Calculated properties

ordered Sn0.2Ge0.8Se0.4Te0.6 (R3m, No. 160), point defect Bi_Se (site 1 of 2), sublattice concentration 1/8 | DFT (PBEsol) | theoretical E_LUMO − E_HOMO: 0.000 eV